Simulation summary

hexagonal C1 Ge2 Mo2 (P63/mmc, No. 194) by r²SCAN -> mean atomic volume 15 Å³ per atom